DFT results

formula	symmetry	system	theory	remark	result
chalcopyrite magnesium silicon phosphide	I-42d	-3% uniaxial strain along [110]	LAK	-	hole mass (harmonic mean over directions) 0.438 m_e
Sc<sub>2</sub>S<sub>3</sub> (scandium sesquisulfide)	Fddd	+0.8% uniaxial strain along [001]	r2SCAN meta-GGA	-	hole mass (harmonic mean over directions) 0.539 m_e; energy relative to the unstrained cell 0.480 meV/atom; uniaxial stress, positive in tension 0.889 GPa
Cl<sub>6</sub>NiSr	R-3	-	LDA+U	doubtful	hole mass (harmonic mean over directions) 2.201 m_e
Mg<sub>2</sub>Se<sub>5</sub>TeZn<sub>4</sub>	Cm	-	DFT (PBEsol)	-	hole mass (harmonic mean over directions) 0.316 m_e
BaCu2Se2	Pnma	+2.4% biaxial strain in the (001) plane, other dimensions held	DFT (PBEsol)	-	hole mass (harmonic mean over directions) 0.252 m_e; energy relative to the unstrained cell 10.43 meV/atom; mean in-plane stress, positive in tension 3.184 GPa
C<sub>2</sub>N<sub>4</sub>O<sub>4</sub>Se<sub>3</sub>	C2/c	-	r2SCAN meta-GGA	-	hole mass (harmonic mean over directions) 4.801 m_e
Xe (xenon)	Fm-3m	at 4 GPa	r²SCAN+D3(BJ)	-	hole mass (harmonic mean over directions) 0.816 m_e
ordered Pb<sub>2</sub>CdO<sub>2</sub>Br<sub>0.5</sub>Cl<sub>1.5</sub>	P1	-1.5% biaxial strain in the (010) plane	r²SCAN+rVV10	-	hole mass (harmonic mean over directions) 1.139 m_e; energy relative to the unstrained cell 2.947 meV/atom; mean in-plane stress, positive in tension -1.466 GPa
MgTa<sub>2</sub>O<sub>6</sub> (magnesium tantalate)	P4<sub>2</sub>/mnm	+3% uniaxial strain along [110]	r2SCAN meta-GGA	-	hole mass (harmonic mean over directions) 2.194 m_e; energy relative to the unstrained cell 11.31 meV/atom; uniaxial stress, positive in tension 10.35 GPa
CdClI	C2/m	-	PBEsol+D3(BJ)	doubtful	hole mass (harmonic mean over directions) 0.703 m_e
Lu<sub>5</sub>N<sub>3</sub>O<sub>3</sub>	Pmm2	-	DFT (PBEsol)	doubtful	hole mass (harmonic mean over directions) 1.430 m_e
ordered Si<sub>0.375</sub>Ge<sub>0.625</sub>	R3m	-	DFT (PBEsol)	-	hole mass (harmonic mean over directions) 0.097 m_e
C<sub>18</sub>H<sub>4</sub>Cl<sub>4</sub>As<sub>4</sub>S<sub>4</sub>	P-1	-	rVV10	doubtful	hole mass (harmonic mean over directions) 3.121 m_e
GeHfO<sub>8</sub>Si<sub>2</sub>	P3	-1.6% biaxial strain in the (0001) plane	r2SCAN meta-GGA	-	hole mass (harmonic mean over directions) 2.415 m_e; energy relative to the unstrained cell 1.782 meV/atom; mean in-plane stress, positive in tension -0.713 GPa
O<sub>8</sub>V<sub>2</sub>W	Cmm2	+1% biaxial strain in the (001) plane	r2SCAN meta-GGA	-	hole mass (harmonic mean over directions) 1.898 m_e; energy relative to the unstrained cell 3.093 meV/atom; mean in-plane stress, positive in tension 4.100 GPa
ScTaN2O	P4mm	at 10 GPa	TPSS	doubtful	hole mass (harmonic mean over directions) 0.485 m_e
F<sub>6</sub>NiSr	R-3	-	DFT (PBEsol)	doubtful	hole mass (harmonic mean over directions) 4.085 m_e
ordered SnTe<sub>0.25</sub>S<sub>1.75</sub>	P3m1	+3% biaxial strain in the (0001) plane	rVV10	doubtful: the gap is so narrow that the bands may be inverted	hole mass (harmonic mean over directions) 0.676 m_e
AuO<sub>6</sub>ScSr<sub>2</sub>	Fm-3m	at 6 GPa	SCAN	doubtful	hole mass (harmonic mean over directions) 2.193 m_e
AlCs<sub>2</sub>H<sub>6</sub>Li	Fm-3m	on the lattice of Rb2LiAlH6	TASK	-	hole mass (harmonic mean over directions) 0.915 m_e; median energy of the optical transitions 9.853 eV
ordered Cd<sub>0.5</sub>Mg<sub>0.5</sub>O	I-42d	-	DFT (PBEsol)	-	hole mass (harmonic mean over directions) 0.810 m_e
C6Al2Cl10N2S4	P-1	-	r²SCAN+rVV10	doubtful	hole mass (harmonic mean over directions) 2.869 m_e
C<sub>3</sub>H<sub>20</sub>N<sub>4</sub>S<sub>10</sub>	Fmm2	-	HSE06+D3	doubtful	hole mass (harmonic mean over directions) 5.350 m_e
AgBGeS<sub>4</sub>	I-4	-	DFT (PBEsol)	-	hole mass (harmonic mean over directions) 1.908 m_e; median energy of the optical transitions 4.952 eV